Compound & Symmetry & Case & Functional & Theoretical band gap [eV] \\
\hline
K$_3$OBr & P4/mbm & (100) slab, 10.9 Å thin film & r2SCAN & 0.90 \\